Computed values

When the (100) surface of HfZrSn2S8 [I-4m2] (12.5 Å film) is calculated with HSE06, the specific surface energy is 0.27 J m-2.